r²SCAN gives the (0001) surface of hcp Co [P63/mmc] (14.1 Å film) a surface formation energy of 2.26 J/m2. Experimentally, Co (β (HCP), P63/mmc) has a mean surface energy of 2.1 J/m².